## BaCoLaMg<sub>2</sub> in P4/mmm, no. 123
PBEsol results
lattice parameter a: 5.264 angstrom
lattice parameter c: 4.948 angstrom
density: 4.648 g/cm^3
average distance from each atom to its closest neighbor: 2.765 angstrom